DFT results

Ta2NbSi in Ama2; optB88-vdW (remark: doubtful: the cell and its end members may not have kept one structure); ΔH_mix relative to Nb₃Si (Pm3̄n) and Ta₃Si (Pm3̄n): 2.944 meV atom⁻¹